MnFePt6 (P4/mmm), +0.5% biaxial strain in the (100) plane | GGA-PBEsol | highest spin magnetic moment among all atomic sites: 3.735 μB
MoTe2, sheet, +1.6% uniaxial strain in its plane, at right angles to a shortest lattice vector | r2SCAN meta-GGA (remark: without LO-TO splitting) | highest-frequency Γ mode without LO–TO splitting: 291 cm⁻¹
Pr₃Mn₂Sb₃O₁₄ (R3̄m, #166) | PBE+U | average volume per atom: 13.6 Å³/atom
ScVH₂ (Pmmm, #47) | PET-OMat-S (machine-learned potential) | average volume per atom: 10.4 Å³/atom